Computed values

Q: What does rev-vdW-DF2 give for Bi3Te4 [C2/m]?
A: The density of states within about 0.4 eV of the Fermi level is 0.444 states/eV per atom.

Q: What does MACE-MPA-0 (machine-learned potential) give for Na substituting for Cu in CaCuO2 [P4/mmm] (1 in 8)?
A: The substitution energy is -0.78 eV.

Task: estimate the DD-PBE0 result for neutral antisite Ga on the Al sublattice (site 2 of 4) in Al4GaInAs6 [Pm, monoclinic] (24-atom simulation cell).
Answer: theoretical widest gap near the Fermi level 1.535 eV and theoretical gap between filled and empty levels 1.535 eV

Q: What does TM give for a neutral interstitial B atom in Zn4RhSc [F-43m, cubic] (24-atom supercell, elemental reference states) (remark: doubtful: it includes the strain energy of another functional's geometry)?
A: The formation energy is 2.74 eV.